1. Fe4Co (C2/m), (100) surface, 6.9 Å film: GGA-PBE (remark: doubtful) near-Fermi-level density of states (DOS, window half-width ≈ 0.2 eV) 1.854 states/eV per atom
2. WMoSi4 (C2/m), (100) surface, 15.6 Å film: GGA-PBEsol near-Fermi-level density of states (DOS, window half-width ≈ 0.2 eV) 0.301 states/eV per atom
3. NiAl (C2/m), (100) surface, 21.4 Å film: vdW-DF-C09 near-Fermi-level density of states (DOS, window half-width ≈ 0.2 eV) 0.565 states/eV per atom
4. Mg$_{2}$PdZn (110) surface (P4/mmm, No. 123), thickness t = 4.5 Å: GGA-PBE near-Fermi-level density of states (DOS, window half-width ≈ 0.2 eV) 0.483 states/eV per atom
5. HfWNi$_{4}$, (100)-oriented film, film thickness ca. 8 Å, Miller indices {001} in the underlying tetragonal lattice, Pt substitution at the outermost Ni positions: WC near-Fermi-level density of states (DOS, window half-width ≈ 0.2 eV) 0.874 states/eV per atom
6. gold (Au), (111) face, thickness t = 14.5 Å: PBE+D3(BJ) near-Fermi-level density of states (DOS, window half-width ≈ 0.2 eV) 0.300 states/eV per atom
7. zirconium nitride (ZrN) (P6$_{3}$/mmc, No. 194), (10$\bar{1}$0) face, thickness t = 11.1 Å: GGA-PBEsol near-Fermi-level density of states (DOS, window half-width ≈ 0.2 eV) 0.382 states/eV per atom
8. TaMoN2 (P-3m1), (10-10) surface, 5.0 Å film: GGA-PBE (remark: doubtful) near-Fermi-level density of states (DOS, window half-width ≈ 0.2 eV) 0.360 states/eV per atom
9. silver metagermanate (Ag$_{2}$GeO$_{3}$) (Pmmn, No. 59), (100) face, thickness t = 4.6 Å: GGA-PBEsol near-Fermi-level density of states (DOS, window half-width ≈ 0.2 eV) 0.459 states/eV per atom
10. Ta$_{2}$TiC$_{3}$ (001) surface (Immm, No. 71), thickness t = 14.1 Å: GGA-PBE near-Fermi-level density of states (DOS, window half-width ≈ 0.2 eV) 0.311 states/eV per atom
11. TiMo (010) surface (Cmmm, No. 65), thickness t = 6.9 Å: r²SCAN near-Fermi-level density of states (DOS, window half-width ≈ 0.2 eV) 1.174 states/eV per atom
12. TaNb$_{2}$WO$_{8}$ (010) surface (Cmm2, No. 35), thickness t = 10.5 Å: GGA-PBEsol near-Fermi-level density of states (DOS, window half-width ≈ 0.2 eV) 0.400 states/eV per atom